Compound; Space group; System; Theory; ⟨dNN⟩ [angstrom]; Mean distance between the copper site and the 8 closest atoms [angstrom]
Ni2CuSn4; R-3m; on the lattice of Ni2AuSn4; r2SCAN; 2.627; 2.743